Within HSE06, H_i near the a-Y2O3/a-SiO2 interface (1.3 Å into the amorphous SiO2 from interface 1, bonded to 1 O at charge +1, bonded to 1 Si at charge -1) (remark: one site in one model; one charge is only metastable; this method missed its lab check) is found to have a thermodynamic transition level ε(+1/0) relative to the valence band maximum of amorphous Y2O3 of 5.56 eV, a thermodynamic transition level (+1/0), energy below the conduction band minimum of amorphous Y2O3 of -0.41 eV, a thermodynamic transition level ε(+1/0) relative to the valence band maximum of amorphous SiO2 of 6.98 eV and a thermodynamic transition level (+1/0), energy below the conduction band minimum of amorphous SiO2 of 0.49 eV.